crystal & space group & system & theory & remark & result & lab value \\
\hline
tetragonal N$_{2}$TiZr & P4/mmm & - & DFT-LDA & - & formation energy from the elements -2.10 eV/atom & - \\
orthorhombic GeHfTa & Fmmm & - & HSE06 hybrid DFT & - & cell volume per atom 17.8 Å3/atom & - \\
CuAlSn2O6 & R3 & - & SevenNet-0 (machine-learned potential) & - & cell volume per atom 11.3 Å3/atom & - \\
tetragonal B$_{2}$NRh$_{2}$Sr & I4/mmm & - & DFT (PBEsol) & without LO-TO splitting & ω$_{max}$(Γ) 1189 cm-1 & - \\
Al4NP2Sb & P-4m2 & -1.6% biaxial strain in the (110) plane & MACE-MPA-0 (machine-learned potential) & without LO-TO splitting & ω$_{max}$(Γ) 491 cm-1 & - \\
tetragonal BeLi$_{2}$SiTe$_{4}$ & I$\bar{4}$ & - & SG4 & - & mean high-frequency relative permittivity 7.188; mean long-wavelength refractive index 2.681; linear birefringence (e-ray index minus o-ray index) 0.097 & - \\
rhombohedral Pb$_{5}$S$_{4}$Te & R$\bar{3}$m & - & HISS & - & calculated E$_{g}$ 1.00 eV & - \\
trigonal Pt$_{2}$S$_{2}$Se$_{4}$Ti & P3m1 & - & optB88-vdW & doubtful: it includes the strain energy of another functional's geometry & formation energy from the elements -0.69 eV/atom & - \\
monoclinic Cu$_{2}$MnSe$_{3}$SnTe & Cm & - & DFT (PBEsol) & - & cell volume per atom 24.1 Å3/atom & - \\
orthorhombic AlBP$_{2}$ & Pmc2$_{1}$ & - & SCAN & doubtful: it includes the strain energy of another functional's geometry & mixing energy relative to BP and AlP in the P63mc structure 225.4 meV/atom & - \\
monoclinic Pt$_{2}$VW & C2/m & - & HISS & - & average DOS within approximately ±0.4 eV of the Fermi level 0.426 states/eV per atom & - \\
trigonal Cu$_{2}$KRbSe$_{2}$ & P$\bar{3}$m1 & - & PET-OMat-S+D3(BJ) (machine-learned potential) & - & minimum optical phonon frequency ω$_{min}$ at the Γ point (imaginary modes negative) 53.49 cm-1 & - \\
orthorhombic NTi$_{4}$ & Cmmm & - & DFT-LDA & doubtful: it includes the strain energy of another functional's geometry & formation energy from the elements -0.90 eV/atom & - \\
Na2LiInCl6 & R3 & - & DFT (PBEsol) & - & bulk modulus B$_{0}$ 15 GPa & - \\
monoclinic Mg$_{3}$Nb$_{2}$O$_{8}$ & C2/m & uniaxial [001] strain of -4.5% & HSE06 hybrid DFT & - & calculated minimum vertical band gap 6.138 eV; E$_{strain}$ 11.61 meV/atom; σ (uniaxial, tension positive) -6.846 GPa & - \\
triclinic AsCdP$_{3}$Sn$_{2}$Zn & P1 & +2% (001) biaxial strain, out-of-plane dimension fixed & DFT (PBEsol) & without LO-TO splitting & ω$_{max}$(Γ) 320 cm-1 & - \\
L10 AuCu & P4/mmm & uniaxial [001] strain of -2.4% & PET-OMat-S (machine-learned potential) & without LO-TO splitting & ω$_{max}$(Γ) 188 cm-1 & - \\
orthorhombic O$_{4}$SiSn & Cmmm & under 10 GPa pressure & r2SCAN meta-GGA & - & minimum optical phonon frequency ω$_{min}$ at the Γ point (imaginary modes negative) 122.6 cm-1; mean phonon thermal conductivity κ$_{ph}$ at a temperature of 300 K 41.11 W/(m K); average κ$_{L}$ at room temperature (isotopically pure) 43.06 W/(m K) & - \\
orthorhombic CaLaPt$_{4}$ & Immm & - & HISS & - & calculated E$_{g}$ 0.00 eV & - \\
orthorhombic O$_{3}$VZn & Cmcm & - & HSE06 hybrid DFT & - & cell volume per atom 13.9 Å3/atom & - \\
rhombohedral InGaZnO$_{4}$ (IGZO) & R3m & - & r2SCAN0 & - & calculated minimum vertical band gap 4.017 eV & InGaZnO4 (R-3m): band gap 3.5 eV (single crystal) \\
Mg2La2Li2Si3Ge & C2 & - & vdW-DF2 & - & average DOS within approximately ±0.2 eV of the Fermi level 0.490 states/eV per atom & - \\
cubic AuCuMgTi & F$\bar{4}$3m & with the lattice vectors of MgTiAuAg & DFT-LDA & - & calculated E$_{g}$ 0.00 eV & - \\
monoclinic Hg$_{3}$Se$_{3}$TeZn & Pm & - & r2SCAN+SOC & - & cell volume per atom 29.0 Å3/atom & - \\
YTaN2 & R-3m & - & PET-OMAD-S (machine-learned potential) & - & minimum optical phonon frequency ω$_{min}$ at the Γ point (imaginary modes negative) 138.5 cm-1 & - \\
orthorhombic BaGa$_{2}$In$_{2}$Mg$_{4}$Sr & Amm2 & - & r2SCAN meta-GGA & - & formation energy from the elements -0.39 eV/atom & - \\
rock-salt indium monoselenide & - & - & PBEsol+D3 & - & average DOS within approximately ±0.2 eV of the Fermi level 0.495 states/eV per atom; average band velocity magnitude at E$_{F}$ 8.471 10⁵ m/s & - \\
Co3Ge & Pm-3m & - & SevenNet-0 (machine-learned potential) & - & minimum optical phonon frequency ω$_{min}$ at the Γ point (imaginary modes negative) 136.0 cm-1 & - \\
monoclinic Cd$_{3}$STe$_{4}$Zn$_{2}$ & Cm & ε$_{biax}$ = -2.4% in the (010) plane & DFT (PBEsol) & without LO-TO splitting & ω$_{max}$(Γ) 301 cm-1 & - \\
Al3PAs2 & P3m1 & at 1.5 GPa & GFN1-xTB (tight binding) & - & cell volume per atom 21.1 Å3/atom & - \\
ZrAuIn & P63mc & - & HSE06 hybrid DFT & - & average DOS within approximately ±0.2 eV of the Fermi level 0.213 states/eV per atom & - \\
MgZn4SeTe4 & Imm2 & - & r2SCAN meta-GGA & - & m$_{e}$* 0.14 m_0 & - \\